With r2SCAN meta-GGA, we obtain for As substituting for Si at the Σ5 (210)[001] symmetric tilt grain boundary in diamond-cubic Si (substituting for Si 3.0 Å from the boundary plane, charge 0, one solute atom per 0.99 nm²) (remark: not checked against measurements; a carrier is delocalized, so it depends on the cell's size) a segregation energy from a substitutional site in bulk Si (negative if bound) of 0.02 eV.